Compound, Method, Remark, Result
amorphous Zr31Hf28Ta23Ti18 oxide, r²SCAN with HSE06's shift, a learned potential made the glass, theoretical Tauc gap 4.48 eV; refractive index (633 nm) 2.155
"glassy Se-S-As (31 at.% S and 26 at.% As, balance Se)", r²SCAN with HSE06's shift, "a learned potential made the glass; this method failed a lab check: Tauc gap, between like materials", theoretical Tauc gap 1.78 eV
glassy tantalum hafnium oxide (Hf/(Ta+Hf) = 0.48), r²SCAN with HSE06's shift, a learned potential made the glass, theoretical Tauc gap 4.80 eV; refractive index (633 nm) 2.107
"glassy Te-Si-Ge (25 at.% Si and 11 at.% Ge, balance Te)", r²SCAN with HSE06's shift, "a learned potential made the glass; this method failed a lab check: Tauc gap, between like materials", theoretical Tauc gap 0.824 eV
"glassy silicon boron zirconium oxide (B/(Si+B+Zr) = 0.36, Zr/(Si+B+Zr) = 0.23)", r²SCAN with HSE06's shift, a learned potential made the glass, theoretical Tauc gap 5.89 eV; refractive index (633 nm) 1.637
amorphous Hf64Mg36 oxide, r²SCAN with HSE06's shift, a learned potential made the glass, theoretical Tauc gap 5.61 eV; refractive index (633 nm) 1.962
amorphous Hf58Zr25Al12Sc5 oxide, r²SCAN with HSE06's shift, a learned potential made the glass, theoretical Tauc gap 5.38 eV; refractive index (633 nm) 2.077
glassy (Zr0.79Hf0.21)O2, r²SCAN with HSE06's shift, a learned potential made the glass, theoretical Tauc gap 5.06 eV; refractive index (633 nm) 2.178
"glassy AlMgON (38.8 at.% Al, 3.8 at.% Mg, 48.2 at.% O and 9.2 at.% N)", r²SCAN with HSE06's shift, a learned potential made the glass, theoretical Tauc gap 4.57 eV; refractive index (633 nm) 1.732
"glassy S-Ge-Sb (23 at.% Ge and 11 at.% Sb, balance S)", r²SCAN with HSE06's shift, "a learned potential made the glass; this method failed a lab check: Tauc gap, between like materials", theoretical Tauc gap 2.51 eV
amorphous Ge5S60Se35, r²SCAN with HSE06's shift, "a learned potential made the glass; this method failed a lab check: Tauc gap, between like materials", theoretical Tauc gap 2.05 eV
"glassy HfLaON (25.1 at.% Hf, 15.4 at.% La, 31.5 at.% O and 27.9 at.% N)", r²SCAN with HSE06's shift, a learned potential made the glass, theoretical Tauc gap 3.20 eV; refractive index (633 nm) 2.390
"glassy SiAlBaON (25.4 at.% Si, 11.1 at.% Al, 3.2 at.% Ba, 39.2 at.% O and 21.1 at.% N)", r²SCAN with HSE06's shift, a learned potential made the glass, theoretical Tauc gap 5.16 eV; refractive index (633 nm) 1.729
amorphous Y79Al21 oxynitride with 7% N, r²SCAN with HSE06's shift, a learned potential made the glass, theoretical Tauc gap 4.22 eV; refractive index (633 nm) 1.986
amorphous Sb40Se54S6, r²SCAN with HSE06's shift, "a learned potential made the glass; this method failed a lab check: Tauc gap, between like materials", theoretical Tauc gap 1.42 eV
"glassy hafnium magnesium aluminum lanthanum oxide (Mg/(Hf+Mg+Al+La) = 0.14, Al/(Hf+Mg+Al+La) = 0.13, La/(Hf+Mg+Al+La) = 0.11)", r²SCAN with HSE06's shift, a learned potential made the glass, theoretical Tauc gap 5.54 eV; refractive index (633 nm) 2.014
glassy lanthanum hafnium oxide (Hf/(La+Hf) = 0.45), r²SCAN with HSE06's shift, a learned potential made the glass, theoretical Tauc gap 5.36 eV; refractive index (633 nm) 2.066
amorphous La80Hf20 oxide, r²SCAN with HSE06's shift, a learned potential made the glass, theoretical Tauc gap 5.12 eV; refractive index (633 nm) 2.072
amorphous Si53B47 oxide, r²SCAN with HSE06's shift, a learned potential made the glass, theoretical Tauc gap 8.39 eV; refractive index (633 nm) 1.455
"glassy As-Se-Ge (38 at.% Se and 22 at.% Ge, balance As)", r²SCAN with HSE06's shift, "a learned potential made the glass; this method failed a lab check: Tauc gap, between like materials", theoretical Tauc gap 1.11 eV
amorphous Ge14As7S56Se23, r²SCAN with HSE06's shift, "a learned potential made the glass; this method failed a lab check: Tauc gap, between like materials", theoretical Tauc gap 2.14 eV
"glassy tin silicon zinc oxide (Si/(Sn+Si+Zn) = 0.21, Zn/(Sn+Si+Zn) = 0.15)", r²SCAN with HSE06's shift, a learned potential made the glass, theoretical Tauc gap 2.77 eV; refractive index (633 nm) 1.932
amorphous Si68Zr20Al7Sr5 oxide, r²SCAN with HSE06's shift, a learned potential made the glass, theoretical Tauc gap 6.08 eV; refractive index (633 nm) 1.626
"glassy silicon calcium boron magnesium oxide (Ca/(Si+Ca+B+Mg) = 0.17, B/(Si+Ca+B+Mg) = 0.14, Mg/(Si+Ca+B+Mg) = 0.12)", r²SCAN with HSE06's shift, a learned potential made the glass, theoretical Tauc gap 6.79 eV; refractive index (633 nm) 1.554